Simulation summary

[HSE06@PBE] ordered Ge0.4Si0.6 (C2/m), biaxial ε∥ = -1%, (001) plane: calculated smallest direct gap = 1.440 eV
[revPBE] Sn2GeC (P-4m2), +1% biaxial strain in the (001) plane (remark: doubtful): DOS near EF (about ±0.2 eV) = 0.113 states/eV per atom